* cubic BN (F$\bar{4}$3m), N PKA, bonded to 4 B, 184-atom cell at 0 K, kicked about 3° off [110], 33° from pointing at a bonded neighbour, on a line that passes 0.1 Å from the N atom 2.5 Å ahead, one trajectory after a recoil of 29.7 eV: r²SCAN (remark: not checked against measurements) maximum potential energy along the trajectory relative to the perfect crystal 24.25 eV
* HfO$_2$, O PKA, monoclinic baddeleyite structure, axes a < b < c, β = 99°, bonded to 4 Hf, 192-atom cell at 0 K, kicked about 3° off the line of one of its bonds, away from that neighbour, 43° from pointing at a bonded neighbour, 129° from the c axis, on a line that passes 0.9 Å from the O atom 3.7 Å ahead, one trajectory after a recoil of 35.7 eV: r2SCAN molecular dynamics potential energy relative to the perfect crystal at 27.46 fs 16.09 eV, potential energy relative to the perfect crystal at 42.23 fs 19.68 eV, potential energy relative to the perfect crystal at 62.63 fs 20.01 eV, potential energy relative to the perfect crystal at 93.58 fs 25.44 eV, potential energy relative to the perfect crystal at 140.97 fs 23.99 eV, potential energy relative to the perfect crystal at 208.14 fs 20.59 eV
* cubic GaP (F$\bar{4}$3m), P PKA, bonded to 4 Ga, 144-atom cell at 0 K, kicked along [0.75 0.4 1], 54° from pointing at a bonded neighbour, on a line that passes 1.3 Å from the P atom 3.6 Å ahead, one trajectory after a recoil of 14.3 eV: r²SCAN (remark: not checked against measurements) maximum potential energy along the trajectory relative to the perfect crystal 12.18 eV
* WS2, recoiling S atom, 2H polytype, bonded to 3 W, 150-atom cell at 0 K, at r2SCAN+rVV10's lattice, kicked along [-0.11 -0.89 1 -0.55], 104° from pointing at a bonded neighbour, on a line that passes 1.1 Å from the S atom 4.7 Å ahead, one trajectory after a recoil of 15.7 eV: RPBE on r2SCAN geometries (remark: not checked against measurements) maximum potential energy along the trajectory relative to the perfect crystal 11.82 eV
* Si2N2O, recoiling O atom, sinoite structure, axes c < b < a, bonded to 2 Si, 200-atom cell at 0 K, kicked about 3° off [010], 74° from pointing at a bonded neighbour, on a line that passes 1.6 Å from the Si atom 0.4 Å ahead, one trajectory after a recoil of 18.8 eV: r2SCAN molecular dynamics potential energy relative to the perfect crystal at 28.3 fs 12.60 eV, potential energy relative to the perfect crystal at 41.78 fs 14.26 eV, potential energy relative to the perfect crystal at 63.41 fs 12.30 eV, potential energy relative to the perfect crystal at 94.25 fs 14.03 eV, potential energy relative to the perfect crystal at 141.12 fs 12.31 eV, potential energy relative to the perfect crystal at 209.39 fs 12.70 eV
* cubic AlAs (F$\bar{4}$3m), Al PKA, bonded to 4 As, 144-atom cell at 0 K, kicked along [-1 -0.72 0.65], 11° from pointing at a bonded neighbour, on a line that passes 0.5 Å from the As atom 2.4 Å ahead, one trajectory after a recoil of 22.6 eV: HSE06 on r2SCAN geometries (remark: not checked against measurements) maximum potential energy along the trajectory relative to the perfect crystal 18.85 eV
* cubic AlSb (F$\bar{4}$3m), Al PKA, bonded to 4 Sb, 144-atom cell at 0 K, kicked about 3° off [111], 3° from pointing at a bonded neighbour, on a line that passes 0.1 Å from the Sb atom 2.7 Å ahead, one trajectory after a recoil of 13.1 eV: PBEsol on r2SCAN geometries (remark: not checked against measurements) maximum potential energy along the trajectory relative to the perfect crystal 10.91 eV
* Sb$_2$Te$_3$, Te PKA, tetradymite structure, bonded to 3 Sb, 140-atom cell at 0 K, at r2SCAN+rVV10's lattice, kicked about 3° off the line of one of its bonds, away from that neighbour, 86° from pointing at a bonded neighbour, 122° from the c axis, on a line that passes 1.2 Å from the Te atom 3.7 Å ahead, one trajectory after a recoil of 11.9 eV: HSE06 on r2SCAN geometries (remark: not checked against measurements) maximum potential energy along the trajectory relative to the perfect crystal 8.65 eV